Calculated properties

α-cristobalite SiO$_2$(101) with single silanols (one OH per surface Si) at 4.9 per nm², reaction O-Cu(hfac)* + H2O → O-Cu(OH)* + Hhfac (co-reactant's ligand exchange; following O-H* + Cu(hfac)2 → O-Cu(hfac)* + Hhfac; the grafted Cu is bonded to one O of the surface), 1.63 nm² supercell by transition-state theory on RPBE//r²SCAN+rVV10 (remark: r2SCAN+rVV10 missed its lab check on barriers; a higher saddle may lie on the way) => log10 of the rate constant of crossing the barrier in s⁻¹ (from the adsorbed state, 300 °C) 2.6, log10 of the rate constant of crossing the barrier in s⁻¹ (from the adsorbed state, 400 °C) 4.2